First-principles data

Calculations on the F-As pair (FC–AsSi) in 4H-SiC (4H polytype, charge +1, spin 1/2, on the hexagonal site of Si and the quasi-cubic site of C, about C1 symmetry, nucleus: Si with 4 C at 1.88 to 1.90 Å, 3.11 Å from the atom with the most spin) with HSE06 (remark: the isotropic part lacks core polarization) yield a ²⁹Si A-tensor principal component of least magnitude of -24.2 MHz, a ²⁹Si hyperfine parameter A<sub>2</sub> (principal values ordered by magnitude) of -24.7 MHz and a ²⁹Si A-tensor eigenvalue of greatest magnitude of -30.6 MHz.